[DFT-LDA] monoclinic MoIrSe4 (space group P2/m): magnetic moment per atom = 0.20 Bohr magnetons per atom
[GGA-PBEsol] monoclinic VSeO4 (space group P2_1/c), (010)-layered antiferromagnetic order: magnetic moment per atom = 0.00 Bohr magnetons per atom
[PBE+U] Rb2Mn6O7 (space group P42/mnm): magnetic moment per atom = 0.00 Bohr magnetons per atom
[DFT-LDA] orthorhombic FeSe (space group Cmme), under biaxial strain of +2.4% in the (001) plane: magnetic moment per atom = 0.00 Bohr magnetons per atom
[PBE+U] GdPt2Al3 (space group P6/mmm): magnetic moment per atom = 0.40 Bohr magnetons per atom
[PBE+D3(BJ)] trigonal VReS3Te (space group P3m1): magnetic moment per atom = 0.11 Bohr magnetons per atom
[GGA-PBE] orthorhombic Co4InPb4 (space group Fmmm): magnetic moment per atom = 0.08 Bohr magnetons per atom
[GGA-PBE] orthorhombic FePtPdNi (space group Pmmm), under biaxial strain of +1% in the (001) plane: magnetic moment per atom = 1.17 Bohr magnetons per atom
[RPBE] orthorhombic Fe2CoPd (space group Pmmm): magnetic moment per atom = 1.90 Bohr magnetons per atom
[DFT-LDA] hexagonal MnS (space group P6_3/mmc), at a pressure of 10 GPa: magnetic moment per atom = 0.00 Bohr magnetons per atom
[GGA-PBE] orthorhombic MnFe2CoNi8 (space group Pmm2): magnetic moment per atom = 1.30 Bohr magnetons per atom
[rSCAN] orthorhombic Ca2OsO4 (space group Cmce): magnetic moment per atom = 0.29 Bohr magnetons per atom
[GGA-PBEsol] Sb2TiFeO6 (space group Pmm2) (remark: not the ground state): magnetic moment per atom = 0.40 Bohr magnetons per atom
[r²SCAN] MgZn2-type ThMn2: magnetic moment per atom = 2.12 Bohr magnetons per atom
[r²SCAN] hexagonal Co2RhNiP2 (space group P-62m), +2% [0001] uniaxial strain, lateral dimensions fixed: magnetic moment per atom = 0.27 Bohr magnetons per atom
[PBE+U] monoclinic Rb2VFeF8 (space group P2/c): magnetic moment per atom = 0.25 Bohr magnetons per atom
[HSEsol] MgP2TiS6, two-dimensional structure (remark: not the ground state): magnetic moment per atom = 0.20 Bohr magnetons per atom
[RPBE] cubic Ni4TiPbO8 (space group F-43m), fixed Ni4TiGeO8 cell: magnetic moment per atom = 0.57 Bohr magnetons per atom
[DFT-LDA] monoclinic ZrVSe4 (space group Pc), under biaxial strain of -3.6% in the (001) plane: magnetic moment per atom = 0.18 Bohr magnetons per atom
[rVV10] monoclinic CoI2 (space group C2/m): magnetic moment per atom = 0.15 Bohr magnetons per atom
[DFT-LDA] L12-ordered Fe3Pt: magnetic moment per atom = 1.89 Bohr magnetons per atom; vs expt.: saturation moment per atom = 2.24 μB (Cu3Au type, 0 K, ordered state)
[optB86b-vdW] monoclinic MnPtNi2 (space group C2/m): magnetic moment per atom = 1.27 Bohr magnetons per atom
[rev-vdW-DF2] cubic Ru3HgC (space group Pm-3m) (remark: doubtful): magnetic moment per atom = 0.00 Bohr magnetons per atom
[PBE+U] monoclinic Ca2CoTaO6 (space group P2_1/m): magnetic moment per atom = 0.00 Bohr magnetons per atom